With HSE06, we obtain for Ni3CuAl2 in P4/mmm a mean atomic volume of 11.5 Å3/atom.
With HSE06, we obtain for HfMnAu4 in C2/m ([010]–[100] shear strain: +3%) a calculated energy band gap of 0.00 eV.
With r²SCAN, we obtain for NbNi3Al4 in Pm a lowest ω_opt(Γ) (< 0 if imaginary) of 62.18 1/cm.
Calculations on HgZnSTe in I212121 (-0.75% uniaxial strain along [001]) with Stillinger-Weber (force field) yield a mean atomic volume of 26.4 Å3/atom.